Within r²SCAN, Sb at the Cu Σ3 (111)[1-10] symmetric tilt GB (fcc) (solute coverage of one atom per 0.66 nm²) (remark: not checked against measurements) is found to have a free-surface segregation energy from a substitutional site in bulk Cu (negative if bound) (solute at its most stable site on either fracture surface) of -1.97 eV.

Ta at the coincidence interface of Cu(111) with Ta-terminated trigonal Ta2N(0001) (1 solute per 0.72 nm², 13:9 surface unit cell match, twist angle 13.9°, Ta₂N strain -1.2% and -1.2%) was studied in r²SCAN (remark: not checked against measurements; an idealized interface, with no sites tried inside the Ta2N; the conductor would break within itself first), where its free-surface segregation energy from a substitutional site in bulk Cu (negative if bound) (solute on the Cu fracture surface) equals -0.26 eV.

La at the Cu(111)/Ru(0001) coincidence interface (1 solute per 0.72 nm², 13:12 surface unit cell match, twist angle 16.1°, Ru strain -2.7% and -2.7%) was studied in r²SCAN (remark: not checked against measurements; an idealized interface, with no sites tried inside the Ru; the conductor would break within itself first), where its free-surface segregation energy from a substitutional site in bulk Cu (negative if bound) (solute on the Ru fracture surface) equals -4.34 eV.

W-doped Cu(111)/bilayer graphene coincidence interface (area per solute 0.66 nm², commensurate at 12:13 surface cells, twist angle of 16.1°, in-plane strains of -1.5% and -1.5% in the graphene) was studied in r2SCAN+rVV10 (remark: not checked against measurements; an idealized interface, with no sites tried inside the graphene), where its free-surface segregation energy from a substitutional site in bulk Cu (negative if bound) (solute on the graphene fracture surface) equals 5.62 eV.

Cl at the coincidence interface of Cu(111) with two sheets of 2H-MoS2 (1 solute per 1.04 nm², 19:12 surface unit cell match, twist angle 6.6°, MoS₂ strain -0.2% and -0.2%) was studied in r2SCAN+rVV10 (remark: not checked against measurements; an idealized interface, with no sites tried inside the MoS2), where its free-surface segregation energy from a substitutional site in bulk Cu (negative if bound) (solute on the Cu fracture surface) equals -3.86 eV.